Computed values

the K2NiF4-type VSr2O4 (001) surface (6.3 Å slab) was studied in r2SCAN+rVV10 (remark: doubtful: it includes the strain energy of another functional's geometry), where its surface energy equals 0.88 J/m2.